First-principles data

Compound; Space group; Case; Theory; Remark; Result
monoclinic ZrO2; P2_1/c; nitrogen dopant on an oxygen site (N_{O}), charge +4, at a 3-fold site of O, C1 symmetry, local vibrational mode: the highest of 2; r2SCAN; its lab check passed, but had no case like this; "harmonic wavenumber ν̃ 1118 cm^-1; localised-mode wavenumber in the harmonic approximation for ¹⁵N rather than ¹⁴N on the defect's N site 1096 cm^-1"
gas-phase reaction TiCp(NMe2)3 + NH3 → Ti(NH2)(NMe2)3 + CpH; -; -; PBE0-D3(BJ); not checked against measurements; "reaction enthalpy ΔH_r at T = 298 K 64.3 kJ/mol; entropy of reaction, ΔS_rxn (T = 298 K, P = 1 bar) 59 J/(mol K)"
(2×2)-O/Ru(0001) (0.25 ML, hcp hollow); -; "surface Ru atom (bonded to 2 H, O and 9 Ru; 1.1 Å below the adsorbate-free surface's top heavy atom) beside reacted SiH3(NMe2) (split into C2H7NSi (on Ru) and 2 × H (on Ru)), areal coverage of 0.99 per square nanometer"; r²SCAN+rVV10; other products may be lower; "smallest bonded Ru–H distance 1.95 Å; longest Ru–H bond length 1.96 Å; d_Ru-O 2.02 Å; d_min(Ru–Ru) 2.63 Å; maximum bond distance r_max(Ru–Ru) 2.79 Å"
V2GeC; P63/mmc; r2SCAN structure; r2SCAN; -; "ρ₀λ product along a (constant mean free path approximation) 11.6 ×10⁻¹⁶ Ω m²; ρ₀λ product along c (constant mean free path approximation) 11.1 ×10⁻¹⁶ Ω m²; ρ×λ figure of merit (constant mean free path, from the isotropic average of the conductivity tensor) 11.4 ×10⁻¹⁶ Ω m²"
stack of h-BN on monolayer MoS2; -; at interface 1; TASK; the same calculation in HSE06 missed its lab check; "valence band offset (VBM of monolayer MoS2 less that of h-BN) 0.23 eV; conduction band offset (CBM of h-BN less that of monolayer MoS2) 3.89 eV"
a-InGaZnO4 cooled at a rate of 3 × 10¹² K/s; -; O atom (neighbours Ga at 1.81 Å (which has 4 O), Ga at 1.89 Å (4 O), In at 2.15 Å (6 O)), quenched, defect-free, sample ID 5; r²SCAN ΔSCF; "not checked against measurements; a learned potential made the glass"; ΔE_B(O 1s) with respect to the pristine-film O average 0.39 eV
Si0.5Ge0.5(100)-(2×1):H (one H bonded to each dimer atom); -; band of the Si-H stretch of SiH bonded to two Ge and Si (one mode per cell) at the reacting site before the step Si-H* + MoO2Cl2 → Si-MoO2Cl* + HCl, supercell cross-section 1.2 nm²; rev-vdW-DF2; one random arrangement of the alloy; ⟨d⟩ of the stretching bonds 1.506 Å
initially bare β-Si3N4(10-10), after adsorbing 3.0 Cl per nm²; -; 1.32 nm² cell; r²SCAN+rVV10; a rebuilt layer, which a real surface needn't reach; number of broken back bonds per cell 3
dissociation step *CH2C → *CH2 + *C on the (211) facet of Rh; -; -; harmonic transition-state theory on r²SCAN+rVV10//rev-vdW-DF2; "the same calculation in rev-vdW-DF2 missed its lab check on barriers; the slab's lower magnetic state isn't used"; "decadic logarithm of the forward rate coefficient in s⁻¹ at 200 °C -0.3; decadic logarithm of the forward rate coefficient in s⁻¹ at 300 °C 2.1; decadic logarithm of the forward rate coefficient in s⁻¹ at 400 °C 3.7; log10 of the reverse reaction rate per site in s⁻¹ at unit coverages and 300 °C 1.0"
α-quartz SiO2(0001) with 9.7 geminal silanols per nm²; -; etch step (*O)2Si(OH)2 + FNO(g) → (*O)2SiF(OH) + OH(NO)(g) (FNO replacing OH), 1.44 nm² cell; transition-state theory on r²SCAN+rVV10; "this method missed its lab check on barriers; a lower path may exist"; "base-10 logarithm of the forward rate per unoccupied site in s⁻¹, from the gas at 1 Torr, 25 °C -4.5; base-10 logarithm of the forward rate per unoccupied site in s⁻¹, from the gas at 1 Torr, 250 °C -2.4; base-10 logarithm of the forward rate per unoccupied site in s⁻¹, from the gas at 1 Torr, 600 °C -1.1; log10 of the first-order rate constant in s⁻¹ for reaction of the adsorbed reactant at 25 °C 0.9; log10 of the first-order rate constant in s⁻¹ for reaction of the adsorbed reactant at 250 °C 5.0; log10 of the first-order rate constant in s⁻¹ for reaction of the adsorbed reactant at 600 °C 7.2"
HfI4 adsorbed on Mo(110), with half a layer of O in threefold hollows (2×1); -; coverage 0.89 per nm², intact; rev-vdW-DF2; not checked against measurements; electronic adsorption energy ΔE_ads, exothermic negative -3.45 eV
freestanding (-111)-oriented monoclinic HfO2 (P21/c) thin film with a thickness of 5 cation layers; -; each surface carrying 4 added H2O per 44 Å²; PBEsol on r²SCAN+rVV10 geometries; not checked against measurements; energy measured from the monoclinic (P21/c) bulk and a reservoir of free H2O at 0 K -141.1 meV per cation
thermal ALD of Al3Ti on Al-terminated Al3Ti(110) from Ti(N(CH3)2)3Cp, then Al(N(CH3)2)3, then H2; -; doses: 10 Pa for 2 s then 100 Pa for 10 s then 100 Pa for 10 s, with 5 s purges; a mean-field microkinetic model on RPBE//rev-vdW-DF2 (worse than guessing on published processes); "this model missed its lab check; the model has no sink for the precursor's carbon, so any that stays limits growth; saturation is unsure, as dense layers rebuild the surface; no growth of Al3Ti; that may be false, as this functional puts deposition too far uphill"; "net growth per cycle of aluminum at a deposition temperature of 300 °C 0.00 atoms/nm²; net growth per cycle of titanium at a deposition temperature of 300 °C 0.00 atoms/nm²"
InMe3 adsorbed on bare Pt(111); -; coverage 0.94 per nm², reacted: split into InCH3 (on Pt) and 2 × CH3 (on Pt), 2 In-C bonds opened; r²SCAN+rVV10; -; nonlocal dispersion contribution to the adsorption energy -0.64 eV
dissociative electron capture by gaseous CH2I to give CHI + H⁻; -; -; r²SCAN-D4//ωB97X-D3(BJ); "not checked against measurements; a ground state's spin is unsure"; reaction threshold energy from thermochemistry at 0 K 3.95 eV
layered hexagonal phase of AlN with a boron cation fraction of 4.17%, constrained to stay flat; -; Al46B2N48 SQS supercell, one configuration, coherent with wurtzite (0001) at -3% biaxial strain; HSE06 on r²SCAN+rVV10 geometries; this method missed its lab check; theoretical E_g (counting any defect levels) 5.2 eV
amorphous WO3 with 4.1 × 10¹⁴ OH/cm² (model of W native oxide); -; "bis(ethylcyclopentadienyl)ruthenium adsorbed on a full inhibitor layer of bis(dimethylamino)dimethylsilane (bound by SiMe2(NMe2)2 + 2 H* → SiC4H13N* + C2H7N; 2.0 per nm²), less one molecule per cell,, simulation cell cross-section 1.46 nm²"; transition-state theory on rev-vdW-DF2//r²SCAN+rVV10; "not checked against measurements; one patch of a glass that a learned potential made; with estimated vibrations"; "activation energy for molecular desorption from the Arrhenius equation at 250 °C 0.90 eV; base-10 logarithm of the rate constant for desorption of the intact molecule in s⁻¹ at 150 °C 7.5; base-10 logarithm of the rate constant for desorption of the intact molecule in s⁻¹ at 250 °C 9.6; base-10 logarithm of the rate constant for desorption of the intact molecule in s⁻¹ at 350 °C 11.0"
alpha-Al2O3; R-3c; S on O's site, neutral, 1e20 defects/cm³, averaged over directions; PBEsol (partly with r²SCAN force constants) + T-matrix and Boltzmann transport; the same calculation in r2SCAN missed its lab check; "LTC at 300 K with the defect modelled solely by its mass difference ΔM 35.4 W/m-K; lattice thermal conductivity κ_L at 300 K including only the force-constant perturbation of the defect 31.9 W/m-K"
reaction of [TiO(SO4)(H2O)4] with HSO4⁻ and H⁺ in water to give [Ti(SO4)2(H2O)4] and H2O; -; ligand, in any protonation state: sulfate; PBE0-D3(BJ)/SMD//B3LYP-D4 with no outer waters and a literature proton hydration energy; not checked against measurements, and ωB97M-V/SMD's mean absolute error on binding constants is 8.1 log units; logarithm of the equilibrium constant (log_10 K) at 25 °C -4.5
Si dangling bond back-bonded to two Si and one O near the interface of the HfO2/SiO2/Si(001) stack; -; 0.6 Å into the Si from interface 1, the upper (001) face of Si against SiO2, total charge 0, reaction: Si-H + H2O → Si-OH + H2; HISS; "one path at one site in one model; the products have a lower arrangement; not checked against measurements"; energy of the reaction end point, taking the isolated charge-neutral passivated site plus H2O(g) as zero 0.33 eV
single gas-phase pair of neutral Ni and Te atoms; -; lowest potential curve found, separated-atom asymptote set to zero; scalar-relativistic MP2; "not checked against measurements; less sure, as one determinant describes the pair poorly"; "E_int at R = 1.8 Å 0.811 eV; E_int at R = 2 Å -1.818 eV; E_int at R = 2.2 Å -2.599 eV"
surface decomposition of C2H4* to CH2CH* + H* on the Al termination of θ-CuAl2(001); -; -; optB88-vdW//rev-vdW-DF2; the same calculation in rev-vdW-DF2 missed its lab check; "forward barrier E_a,fwd, referenced to the adsorbed reactant 1.41 eV; transition-state energy referenced to the vapour-phase reactant 0.17 eV"
pristine NiAl (110) facet; -; "O atom (bonded to C; O-C 1.15 Å; one of 2 alike) of intact adsorbed Co(CO)3(NO), areal coverage of 1.08 per square nanometer"; PBEsol ΔSCF on r²SCAN+rVV10 geometries; not checked against measurements; O 1s BE shift (after adding the work function of the surface without adsorbates, reference: O attached to C in Co(CO)3(NO) vapor) -2.80 eV
the gas-phase oxidative addition CoCp(CO) + CH3OH → CoH(CH3O)Cp(CO); -; -; ωB97X-D3(BJ); -; Hirshfeld atomic charge q(Co) in the product 0.11 e